DFT results

PBE gives a Nb dopant on a W site (Nb_W) in WO₃ (Im3̄) (1-in-8 replacement) a substitutional energy of -0.07 eV.

PET-OMat-S (machine-learned potential) gives a B dopant on a N site (B_N) (next to 2 Hf and 4 Zr) in ZrHfN₂ (P4/mmm) (1-in-16 replacement) a substitutional energy of 2.22 eV.

PBEsol predicts that P substituting for S in LiScS2 (R-3m) (1 in 26) has a substitutional energy of 3.18 eV.

r²SCAN gives a F dopant on an O site (F_O) in MgSiO₃ (R3c) (1-in-24 replacement) (remark: doubtful) a substitutional energy of 2.95 eV.